Calculated properties

Within GFN1-xTB (tight binding), InGaN2 (P3m1) (+2.4% uniaxial strain along [0001], other dimensions held) is found to have an E(ε) − E(0) of 4.308 meV/atom and a tension-positive uniaxial stress of 3.785 GPa. tetragonal Pb$_{3}$STe$_{2}$ (I4/mmm, no. 139) (biaxial ε$_{∥}$ = +1.6%, (001) plane) was studied in LDA, where its CBM effective mass equals 0.15 m_0.